DFT results

When Sn2PtPdS8 (space group P-1) is calculated with r2SCAN+D3(BJ), the formation energy per atom is -0.51 eV atom⁻¹. We ran HSE06 on PdCoPt6Fe8 (space group P-1) (remark: doubtful: it includes the strain energy of another functional's geometry) and found that its formation energy per atom is -0.50 eV atom⁻¹. We ran PET-OMat-S (machine-learned potential) on ZnAu8Hf2 (space group Immm) and found that its formation energy per atom is -0.37 eV atom⁻¹. When Cd2Mg2AsSe2I (space group P1) is calculated with PBEsol, the formation energy per atom is -0.69 eV atom⁻¹. When a 2D slab of V3WSe8 (space group Cm) (thickness 1 layer) is calculated with r2SCAN+D3(BJ), the formation energy per atom is -0.67 eV atom⁻¹. We ran LDA on MgSc4Ag5 (space group P4/mmm) (remark: doubtful: it includes the strain energy of another functional's geometry) and found that its formation energy per atom is -0.28 eV atom⁻¹. When Ru11Rh3 (space group P3m1) is calculated with r2SCAN, the formation energy per atom is 0.01 eV atom⁻¹. When Zr8Cu (space group I4/mmm) is calculated with r2SCAN+D3(BJ), the formation energy per atom is 0.07 eV atom⁻¹. When TlSe-type thallium monosulfide is calculated with SCAN (remark: doubtful: it includes the strain energy of another functional's geometry), the formation energy per atom is -0.28 eV atom⁻¹. As measured, it has a formation enthalpy of -52.72 kJ/mol (298 K). We ran MACE-MPA-0+D3(BJ) (machine-learned potential) on tolovkite (IrSbS) (space group P213) and found that its formation energy per atom is -0.61 eV atom⁻¹. When ZnCd5S5Se (space group P2) is calculated with r2SCAN+D3(BJ)-ATM, the formation energy per atom is -0.85 eV atom⁻¹. We ran LDA on a sheet of Co2NiTe6 (space group P-31m) (1 layer) and found that its formation energy per atom is -0.12 eV atom⁻¹.